Calculated properties

mBEEF predicts that the (100) surface of TiSiNbGe3 (C2) (6.4 Å film) (remark: doubtful: it includes the strain energy of another functional's geometry) has a surface energy σ of 1.7 J/m^2.